Computed values

We ran r²SCAN+U+rVV10 on Ni₂O₆SbSc (R3) and found that its shear modulus G is 92 GPa and its Young's modulus (Y) is 240 GPa.
We ran r²SCAN+rVV10 on AlGa₁₀Hf₄Zn (P4mm) and found that its shear modulus G is 79 GPa and its Young's modulus (Y) is 193 GPa.
When FeRhSb6 (C2/m) is calculated with r²SCAN+rVV10, the shear modulus G is 57 GPa and the Young's modulus (Y) is 141 GPa.
We ran r²SCAN+rVV10 on GeNbY (P4/nmm) and found that its shear modulus G is 57 GPa and its Young's modulus (Y) is 145 GPa.
We ran r²SCAN on TiNbAl6 (P4/mmm) and found that its shear modulus G is 108 GPa and its Young's modulus (Y) is 251 GPa.
We ran r²SCAN+U on O₉SrV₄ (P4/n) and found that its shear modulus G is 40 GPa and its Young's modulus (Y) is 96 GPa.
We ran r²SCAN on Cu₂₄IrMo₄Se₃₂Ti₃ (Cm) and found that its shear modulus G is 17 GPa and its Young's modulus (Y) is 44 GPa.
When MoO₃₂Sr₁₆V₇ (P-1) is calculated with r²SCAN+U, the shear modulus G is 78 GPa and the Young's modulus (Y) is 196 GPa.
We ran r²SCAN on Li2Ba2HfS5 (C2/m) and found that its shear modulus G is 28 GPa and its Young's modulus (Y) is 69 GPa.
We ran r²SCAN+rVV10 on RhSb2 (P21/c) and found that its shear modulus G is 70 GPa and its Young's modulus (Y) is 175 GPa.
When GeLiZn (P-6m2) is calculated with r²SCAN, the shear modulus G is 39 GPa and the Young's modulus (Y) is 96 GPa.
We ran r²SCAN on Co₄Fe₂GaSi (R-3m) and found that its shear modulus G is 117 GPa and its Young's modulus (Y) is 299 GPa.
When Ba3Pt2Bi3 (Cmcm) is calculated with r²SCAN+rVV10, the shear modulus G is 22 GPa and the Young's modulus (Y) is 58 GPa.
We ran r²SCAN on Fe₃Mn₁₃ (P4/mmm) and found that its shear modulus G is 74 GPa and its Young's modulus (Y) is 180 GPa.
We ran r²SCAN+rVV10 on stannite-type Cu₂MgS₄Sn and found that its shear modulus G is 26 GPa and its Young's modulus (Y) is 69 GPa.
We ran r²SCAN on NbO₆SbTi (P1) and found that its shear modulus G is 52 GPa and its Young's modulus (Y) is 128 GPa.
When GeSe₃Th₄ (I4/mmm) is calculated with r²SCAN, the shear modulus G is 36 GPa and the Young's modulus (Y) is 97 GPa.
We ran r²SCAN on K3Ca2RuO6 (C2/m) and found that its shear modulus G is 49 GPa and its Young's modulus (Y) is 124 GPa.
When Cr₇Ho₈NO₃₂ (I222) is calculated with r²SCAN+U, the shear modulus G is 53 GPa and the Young's modulus (Y) is 141 GPa.
We ran r²SCAN on NdGaTe2 (P21/m) and found that its shear modulus G is 34 GPa and its Young's modulus (Y) is 83 GPa.
We ran r²SCAN on Tc3Sb4 (C2/m) and found that its shear modulus G is 68 GPa and its Young's modulus (Y) is 170 GPa.
When olivine-type CaGaO₄Y (Pnma) is calculated with r²SCAN, the shear modulus G is 60 GPa and the Young's modulus (Y) is 156 GPa.
When InN₃Zr₄ (P6₃/mmc) is calculated with r²SCAN, the shear modulus G is 113 GPa and the Young's modulus (Y) is 281 GPa.
We ran r²SCAN on Ga₃Sb₃Ti₁₀ (P-62m) and found that its shear modulus G is 63 GPa and its Young's modulus (Y) is 162 GPa.
When GaTcTi (I4mm) is calculated with r²SCAN, the shear modulus G is 103 GPa and the Young's modulus (Y) is 261 GPa.
When ordered Ga₀.₇₅Al₀.₂₅N (P-4m2) is calculated with r²SCAN, the shear modulus G is 117 GPa and the Young's modulus (Y) is 294 GPa.
We ran r²SCAN+rVV10 on Al₂Se₃ (P-3m1) and found that its shear modulus G is 22 GPa and its Young's modulus (Y) is 56 GPa.
When Nb₃O₈V (Cm) is calculated with r²SCAN+U, the shear modulus G is 54 GPa and the Young's modulus (Y) is 145 GPa.
When SiTi₈ (C2/m) is calculated with r²SCAN, the shear modulus G is 36 GPa and the Young's modulus (Y) is 97 GPa.
When BiLa₃O₇ (Cmcm) is calculated with r²SCAN+rVV10, the shear modulus G is 65 GPa and the Young's modulus (Y) is 169 GPa.
When YFeGe2O7 (C2/m) is calculated with r²SCAN+U, the shear modulus G is 29 GPa and the Young's modulus (Y) is 80 GPa.
We ran r²SCAN on Lu₃S₆Sc (R3) and found that its shear modulus G is 35 GPa and its Young's modulus (Y) is 93 GPa.